First-principles data

Within r2SCAN, KLiSi₂O₅ (P2₁, monoclinic) is found to have a conduction-band Fröhlich electron–phonon coupling constant of 3.42, a polaronic binding energy of a conduction electron of 181 meV, an effective mass of the electron polaron of 1.1 m₀ and an effective LO phonon energy ħω_LO of 51 meV.